Calculated properties

calcium titanium platinum silicide (Ca₂TiPt₃Si₄) (P4̄m2); r²SCAN; imaginary part of the interband dielectric function at 3 eV 7.6; imaginary part of the interband dielectric function at 5 eV 7.7
MgNbZnIn (Pmmm); r²SCAN; imaginary part of the interband dielectric function at 3 eV 15; imaginary part of the interband dielectric function at 5 eV 15
intermetallic Sc₅Ir₄In (P4/mmm); r²SCAN; volume-specific absorption cross-section σ_abs/V of a small sphere in H₂O (400–700 nm) 19 μm²/μm³; volume-specific absorption cross-section σ_abs/V of a small sphere in H₂O (700–1350 nm) 3.9 μm²/μm³
barium silver telluride (Ba₂Ag₂Te₃) (C2/m); r2SCAN+rVV10; elastic stiffness constant C44 15.3 GPa; elastic stiffness constant C55 22.3 GPa; elastic stiffness constant C66 14.3 GPa; elastic stiffness constant C15 -3.8 GPa; elastic stiffness constant C25 6.0 GPa; elastic stiffness constant C35 1.2 GPa
intermetallic TiTaRh (C2/m); r²SCAN; ρ × λ (worst axis) 15.9 ×10⁻¹⁶ Ω m²
intermetallic FeNi₂ (Pnma); r²SCAN; average Bader charge of Fe 0.45 e; average Bader charge of Ni -0.22 e
BaSrCaMoO₆ (F4̄3m); r²SCAN; shortest Mo–O bond length 1.91 Å; shortest Ca–O bond length 2.25 Å; shortest Ba–O bond length 2.95 Å; shortest Sr–O bond length 2.95 Å
AcAgCr2O8 (P-3m1); HSE06; calculated Eg 3.07 eV